| formula | symmetry | system | functional | remark | result |
|---|---|---|---|---|---|
| a shorted capacitor of polar (Pca21) Hf0.5Zr0.5O2 (111) between N-ended MoN(0001) electrodes | - | 6 cation planes thick, ordered alloy, NiAs-type MoN strained to fit the film, abrupt single-domain model, polarization counted from cubic fluorite, planes counted from the interface that the polarization points away from | r2SCAN+rVV10 | not checked against measurements; the electrode is strained by up to 5.4%; an electrode reconstructed | DOS at the Fermi level in cation layer 1 0.016 per eV per cation; DOS at the Fermi level in cation layer 2 0.0013 per eV per cation; DOS at the Fermi level in cation layer 3 7.7e-05 per eV per cation; DOS at the Fermi level in cation layer 4 1.4e-05 per eV per cation; DOS at the Fermi level in cation layer 5 0.00018 per eV per cation; DOS at the Fermi level in cation layer 6 0.0040 per eV per cation |
| AlH2 adsorbed on Pt(111) | - | - | r2SCAN+rVV10//rev-vdW-DF2 | the same calculation in rev-vdW-DF2 missed its lab check; a bond is so stretched that an adsorbate may be little more than its pieces | formation energy relative to Al(s) and H2(g) -2.34 eV |
| 2-atom tungsten nucleus on clean TiN(111) (Ti-terminated) | - | lowest-energy flat-lying configuration | DFT-PBEsol | includes a change of the slab's own moment; the program warned about an electronic state; the slab's magnetism may be an artefact | min. d(W–W), intracluster 2.28 Å; shortest bond length to surface Ti 2.48 Å; Q_Bader of the cluster -1.37 e; cluster-projected net spin moment, Hirshfeld scheme 0.0 Bohr magnetons; E_adh (vs. isolated cluster at its as-adsorbed geometry, positive if bound) 9.55 eV |
| GaInO4Zn | P2/m, No. 10 | V_In, Ga and Zn ordered in rows, charge -2, spin 1/2, on the In site with 6 O at a mean 2.19 Å, about Cs symmetry, nucleus: In with 6 O at 2.13 to 2.23 Å, 5.07 Å from the atom with the most spin, mean of 2 alike | r2SCAN on HSE06 geometries | the isotropic part lacks core polarization | indium-115 isotropic HFC constant -8.48 MHz; ¹¹⁵In anisotropic HF coupling A_aniso (A∥ = A_iso + 2A_aniso) 0.25 MHz |